| compound | symmetry | case | functional | result |
|---|---|---|---|---|
| Mg2ScWO6 | R3 | R3-type order, 100% pairs of dissimilar atoms | revTPSS | density of states within about 0.4 eV of the Fermi energy 0.552 states/eV per atom |
| MgPbSSe | R3m | ε_[0001] = -1.2%, uniaxial | DFT (PBEsol) | elastic strain energy 0.787 meV per atom; tension-positive uniaxial stress -0.866 GPa |
| V3Co7 | C2/m | under biaxial strain of -0.5% in the (100) plane | DFT (r2SCAN) | atomic volume 10.7 A^3/atom |
| ordered Ba0.2Sr0.8O | C2/m | - | rigid-ion Morse (force field) | atomic volume 17.7 A^3/atom |
| ordered Zr0.8Ti0.2N | C2/m | using the Zr4TiO5 cell parameters | DFT (r2SCAN) | mean nearest-neighbour distance 2.119 angstrom; average distance from the N site to the atoms in its nearest-neighbour shell 2.202 angstrom |
| ZrSn2S6 | P-31m | - | hybrid DFT (HSE06) | theoretical Eg 1.44 eV |
| NbRu5CoAl5 | I-4m2 | - | DFT (r2SCAN) | formation energy -0.70 eV per atom |
| KCl2 | C2/m | - | r2SCAN+D3(BJ) | modulus of rigidity (Hill average) 6.91 GPa; E_VRH 18.05 GPa; ν (Hill average) 0.306; speed of sound (longitudinal, polycrystalline) 3.548 km/s; S-wave velocity of the polycrystalline material 1.877 km/s |